Computed values

Hg3ZnMg2Se3Te3 [Cm] by r2SCAN → lowest q = 0 optical phonon frequency ν_opt (minus sign if imaginary) 26.37 1/cm
Al3RuMo2 [P63/mmc], fixed Nb2RuAl3 cell by r2SCAN → average DOS within approximately ±0.4 eV of the Fermi level 0.545 states/eV per atom
CaCdH2O2F2 [Pm] by PBEsol → cell volume per atom 11.6 Å³/atom
K4IBrCl2F4 [Amm2], -1.5% biaxial strain parallel to (001) by HSE06 → calculated band gap 3.20 eV
Sn6NiCoRe4 [Immm] by revTPSS → average DOS within approximately ±0.4 eV of the Fermi level 0.655 states/eV per atom
PdSc3N [I4/mcm] by LDA (VWN) → average DOS within approximately ±0.2 eV of the Fermi level 1.099 states/eV per atom
Ti3MoAl2 [P-3m1] by vdW-DF-cx → cell volume per atom 15.7 Å³/atom
La5C [R-3m] by rev-vdW-DF2 → heat of formation -0.03 eV per atom
RbCdBiI6 [P312] by r2SCAN → calculated minimum vertical band gap 3.132 eV
vacancy-ordered double perovskite Rb2SnCl6 [Fm-3m] by r2SCAN+D3(BJ) → lowest q = 0 optical phonon frequency ν_opt (minus sign if imaginary) 34.69 1/cm, mean clamped-ion dielectric constant 2.816, direction-averaged n(0) 1.678, linear birefringence (e-ray index minus o-ray index) 0.000; vs measured: refractive index 1.658 (at 589 nm)
Al3GaN4 [Cm], -1% biaxial strain parallel to (001) by r2SCAN → strain energy per atom 2.944 meV per atom, ⟨σ_∥⟩ (tension positive) -4.263 GPa
PbZnAg2S4 [I-4], (001) plane strained biaxially by -1.5%, remaining dimensions unchanged by PBEsol → lowest q = 0 optical phonon frequency ν_opt (minus sign if imaginary) 26.49 1/cm
SnIn2CaO6 [R3] by HISS → calculated minimum vertical band gap 4.564 eV
CuGeSb [P213] by HISS (remark: without LO-TO splitting) → highest Γ-point phonon frequency 207 1/cm
Mg3BeS4 [Cm] by r2SCANh → calculated band gap 4.60 eV
cubic CaZrF6 [Fm-3m], +2.4% biaxial strain in the (001) plane by HSE06 → calculated band gap 9.08 eV
orthorhombic ZnSiN2 [Pna21] by HISS → calculated minimum vertical band gap 6.095 eV
TiHf3C2N2 [Pmm2], fixed Hf3ZrC2N2 cell by BEEF-vdW → average DOS within approximately ±0.2 eV of the Fermi level 0.247 states/eV per atom
YAuS2 [P2/m] by HISS → calculated minimum vertical band gap 2.265 eV
Ti2HfN2 [C2/m] by HSE06 → cell volume per atom 12.2 Å³/atom
C6N6O3 [P63/m], at 2 GPa by MACE-MPA-0+D3(BJ) (machine-learned potential) (remark: doubtful: it relaxed to a cell whose proportions differ from the given one's by over 8%) → lowest q = 0 optical phonon frequency ν_opt (minus sign if imaginary) 52.84 1/cm
NiNa2O2 [R-3m] by r2SCAN+rVV10 → average DOS within approximately ±0.2 eV of the Fermi level 0.433 states/eV per atom, spin polarisation of the electronic states near the Fermi level 75.72 %, largest single-site spin moment (m_max) 1.376 μB
V3Zn6Al2Ga [C2/m], -1.5% biaxial strain in the (001) plane by r2SCAN → cell volume per atom 13.4 Å³/atom
Cd3MgS4 [R3m], -1.5% biaxial strain parallel to (10-10) by PBEsol → lowest q = 0 optical phonon frequency ν_opt (minus sign if imaginary) 31.91 1/cm